{"compound": "aqueous conversion of [Pb(H3SiO4)2(H2O)2] (distorted seesaw, singlet, ligand bound by 2 O, protonated at O ×6) to [Pb(H3SiO4)2(H2O)] (trigonal pyramidal, singlet, ligand bound by 2 O, protonated at O ×6)", "system": "balanced by liquid water; ligand, in any protonation state: silicate", "method": "PBE0-D3(BJ)/SMD//B3LYP-D4 with no outer waters", "remark": "not checked against measurements", "ΔG⦵ at 25 °C [kJ mol⁻¹]": -11.9}
{"compound": "aqueous conversion of [Ti(C7H5O3)(OH)(H2O)3]²⁺ (distorted octahedral, singlet, ligand bound by 1 carboxyl O and 1 phenolic O, protonated at carboxyl O) to [TiO(C7H6O3)(H2O)4]²⁺ (octahedral, singlet, ligand bound by 1 carboxyl O, protonated at carboxyl O and phenolic O)", "system": "balanced by liquid water; ligand, in any protonation state: salicylate", "method": "PBE0-D3(BJ)/SMD//B3LYP-D4 with no outer waters", "remark": "not checked against measurements", "ΔG⦵ at 25 °C [kJ mol⁻¹]": 27.2}
{"compound": "aqueous conversion of [In(C4H4O6)(OH)(H2O)4] (octahedral, singlet, ligand bound by 1 carboxyl O, protonated at alcohol O ×2) to [In(C4H4O6)(OH)(H2O)2] (octahedral, singlet, ligand bound by 1 alcohol OH and 2 carboxyl O, protonated at alcohol O and coordinated alcohol O)", "system": "balanced by liquid water; ligand, in any protonation state: L-tartrate", "method": "ωB97M-V/SMD//B3LYP-D4 with no outer waters", "remark": "not checked against measurements", "ΔG⦵ at 25 °C [kJ mol⁻¹]": -7.0}
{"compound": "the aqueous conversion of [Ba(C6H5O2)(H2O)8]⁺ (capped square antiprismatic, singlet, ligand bound by 1 phenolic O, protonated at phenolic O) to [Ba(C6H5O2)(H2O)6]⁺ (pentagonal bipyramidal, singlet, ligand bound by 1 phenolic O, protonated at phenolic O)", "system": "balanced by liquid water; ligand, in any protonation state: catecholate", "method": "LC-ωPBE-D3(BJ)/SMD//B3LYP-D4 with no outer waters", "remark": "not checked against measurements", "ΔG⦵ at 25 °C [kJ mol⁻¹]": -13.1}
{"compound": "aqueous conversion of [Pb(C2H3O2)(OH)(H2O)] (roughly seesaw, singlet, ligand bound by 2 carboxyl O) to [Pb(C2H3O2)(OH)(H2O)2] (square pyramidal, singlet, ligand bound by 2 carboxyl O)", "system": "balanced by liquid water; ligand, in any protonation state: acetate", "method": "r²SCAN-D4/SMD//B3LYP-D4 with no outer waters", "remark": "not checked against measurements", "ΔG⦵ at 25 °C [kJ mol⁻¹]": 6.6}
{"compound": "the aqueous conversion of [TiO(C3H3O4)(H2O)3]⁺ (octahedral, singlet, ligand bound by 2 carboxyl O, protonated at carboxyl O) to [Ti(C3H3O4)(OH)2(H2O)3]⁺ (octahedral, singlet, ligand bound by 1 carboxyl O, protonated at carboxyl O)", "system": "balanced by liquid water; ligand, in any protonation state: malonate", "method": "ωB97M-V/SMD//B3LYP-D4 with 12 explicit outer waters and a learned potential's vibrations", "remark": "not checked against measurements; unsure by about 10 kJ/mol", "ΔG⦵ at 25 °C [kJ mol⁻¹]": 7.0}
{"compound": "the aqueous conversion of [Hf(C4H2O4)(OH)2(H2O)5] (dodecahedral, singlet, ligand bound by 1 carboxyl O) to [Hf(C4H2O4)(OH)2(H2O)2] (octahedral, singlet, ligand bound by 2 carboxyl O)", "system": "balanced by liquid water; ligand, in any protonation state: maleate", "method": "ωB97M-V/SMD//B3LYP-D4 with 12 explicit outer waters and a learned potential's vibrations", "remark": "not checked against measurements; unsure by about 10 kJ/mol", "ΔG⦵ at 25 °C [kJ mol⁻¹]": 18.0}
{"compound": "aqueous conversion of [Te(C4H3O6)(OH)4]⁻ (octahedral, singlet, ligand bound by 2 alcohol O, protonated at carboxyl O) to [Te(C4H3O6)(OH)4]⁻ (octahedral, singlet, ligand bound by 1 alcohol O and 1 carboxyl O, protonated at alcohol O)", "system": "ligand, in any protonation state: L-tartrate", "method": "ωB97M-V/SMD//B3LYP-D4 with no outer waters", "remark": "not checked against measurements", "ΔG⦵ at 25 °C [kJ mol⁻¹]": -0.6}
{"compound": "aqueous conversion of [Sn(C6H4O2)2(H2O)2] (distorted octahedral, singlet, ligand bound by 4 phenolic O) to [Sn(C6H4O2)(C6H5O2)(OH)(H2O)2] (octahedral, singlet, ligand bound by 3 phenolic O, protonated at phenolic O)", "system": "balanced by liquid water; ligand, in any protonation state: catecholate", "method": "ωB97M-V/SMD//B3LYP-D4 with no outer waters", "remark": "not checked against measurements", "ΔG⦵ at 25 °C [kJ mol⁻¹]": 14.3}
{"compound": "aqueous conversion of [Hf(C2H5O2)(OH)(H2O)6]²⁺ (dodecahedral, singlet, ligand bound by 1 alcohol O, protonated at alcohol O) to [Hf(C2H5O2)(OH)(H2O)4]²⁺ (octahedral, singlet, ligand bound by 1 alcohol O, protonated at alcohol O)", "system": "balanced by liquid water; ligand, in any protonation state: ethylene glycol", "method": "PBE0-D3(BJ)/SMD//B3LYP-D4 with no outer waters", "remark": "not checked against measurements", "ΔG⦵ at 25 °C [kJ mol⁻¹]": -15.9}
{"compound": "aqueous conversion of [Pd(C2H6NO)(H2O)2]⁺ (square planar, singlet, ligand bound by 1 alcohol O and 1 amine N) to [Pd(C2H7NO)(OH)(H2O)]⁺ (square planar, singlet, ligand bound by 1 alcohol OH and 1 amine N, protonated at coordinated alcohol O)", "system": "balanced by liquid water; ligand, in any protonation state: ethanolamine", "method": "PBE0-D3(BJ)/SMD//B3LYP-D4 with no outer waters", "remark": "not checked against measurements", "ΔG⦵ at 25 °C [kJ mol⁻¹]": 7.4}
{"compound": "aqueous conversion of [Y(C2O4)2(H2O)4]⁻ (dodecahedral, singlet, ligand bound by 4 carboxyl O) to [Y(C2O4)2(H2O)3]⁻ (pentagonal bipyramidal, singlet, ligand bound by 4 carboxyl O)", "system": "balanced by liquid water; ligand, in any protonation state: oxalate", "method": "ωB97M-V/SMD//B3LYP-D4 with no outer waters", "remark": "not checked against measurements", "ΔG⦵ at 25 °C [kJ mol⁻¹]": 7.7}
{"compound": "aqueous conversion of [Ca(C6H4O2)(OH)(H2O)5]⁻ (distorted dodecahedral, singlet, ligand bound by 2 phenolic O) to [Ca(C6H4O2)(OH)(H2O)5]⁻ (pentagonal bipyramidal, singlet, ligand bound by 1 phenolic O)", "system": "ligand, in any protonation state: catecholate", "method": "ωB97M-V/SMD//B3LYP-D4 with no outer waters", "remark": "not checked against measurements", "ΔG⦵ at 25 °C [kJ mol⁻¹]": 1.6}
{"compound": "reaction [MgBr(H2O)5]⁺ (octahedral, singlet) → [MgBr(H2O)4]⁺ (trigonal bipyramidal, singlet) in water", "system": "reaction balanced with liquid water", "method": "ωB97M-V/SMD//B3LYP-D4 with no outer waters", "remark": "not checked against measurements", "ΔG⦵ at 25 °C [kJ mol⁻¹]": 14.3}
{"compound": "aqueous conversion of [Te(C6H6O7)(OH)2(H2O)] (distorted octahedral, singlet, ligand bound by 1 alcohol O and 2 carboxyl O, protonated at carboxyl O ×2) to [Te(C6H6O7)(OH)2] (square pyramidal, singlet, ligand bound by 1 alcohol O and 2 carboxyl O, protonated at carboxyl O ×2)", "system": "balanced by liquid water; ligand, in any protonation state: citrate", "method": "PBE0-D3(BJ)/SMD//B3LYP-D4 with no outer waters", "remark": "not checked against measurements", "ΔG⦵ at 25 °C [kJ mol⁻¹]": -16.9}
{"compound": "aqueous conversion of [Pd(C2H4NO2)2] (square planar, singlet, ligand bound by 2 amine N and 2 carboxyl O) to [Pd(C2H4NO2)2(H2O)] (square planar, singlet, ligand bound by 2 amine N and 1 carboxyl O)", "system": "balanced by liquid water; ligand, in any protonation state: glycinate", "method": "r²SCAN-D4/SMD//B3LYP-D4 with no outer waters", "remark": "not checked against measurements", "ΔG⦵ at 25 °C [kJ mol⁻¹]": 33.4}